DFT results

When substitutional copper on the carbon site (Cu_C) in 4H-silicon carbide (P63mc) (4H polytype, quasi-cubic (k) C site, charge +3, Cu relaxed off the site, no free-carrier scattering, 1e20 defects/cm³, averaged over directions) is calculated with PBEsol (partly with r2SCAN force constants) + T-matrix and Boltzmann transport (remark: the same calculation in r2SCAN missed its lab check on dopants that give free carriers; the defect's scattering is probably a little low; may not be converged in the phonon mesh; from a small supercell, whose images affect the defect strongly), the lattice thermal conductivity at 300 K (free paths limited by boundaries to 20 nm) is 22.2 W/(m K), the lattice thermal conductivity at 300 K (free paths limited by boundaries to 100 nm) is 43.8 W/(m K) and the lattice thermal conductivity at 300 K (free paths limited by boundaries to 1000 nm) is 69.7 W/(m K).